First-principles data

Ba2SrCaP2O (Cmme)
functional: PBEsol
conduction-band effective mass: 0.17 m0

fluorite-type AmO2
functional: PBEsol+U
magnetic moment per atom: 1.67 μB/atom